Simulation summary

We ran r2SCAN on NiCr2Se2S2 [C2/m] and found that its ferromagnetic stabilization energy relative to the lowest competing magnetic order is -52 meV per magnetic atom.
We ran r2SCAN on FeRh2Zn [Fm-3m] and found that its ferromagnetic stabilization energy relative to the lowest competing magnetic order is 68 meV per magnetic atom.
When CrSI [P42/mmc] is calculated with r2SCAN+rVV10, the ferromagnetic stabilization energy relative to the lowest competing magnetic order is 6 meV per magnetic atom.
When BiCr3Se6 [C2/m] is calculated with r2SCAN+rVV10, the ferromagnetic stabilization energy relative to the lowest competing magnetic order is 10 meV per magnetic atom.
When Cs2SeI4 [I4/mmm] is calculated with r2SCAN+rVV10 (remark: the magnetic order is undecided), the ferromagnetic stabilization energy relative to the lowest competing magnetic order is -2.9 meV per magnetic atom.
When Tl-2201 (Tl2Ba2CuO6) [I4/mmm] is calculated with r2SCAN, the ferromagnetic stabilization energy relative to the lowest competing magnetic order is -37 meV per magnetic atom.
We ran r2SCAN on GdCo2RhB2 [Cmmm] and found that its ferromagnetic stabilization energy relative to the lowest competing magnetic order is -25 meV per magnetic atom.
We ran r2SCAN+U on Ca2CoMnO6 [R-3] and found that its ferromagnetic stabilization energy relative to the lowest competing magnetic order is 1.6 meV per magnetic atom.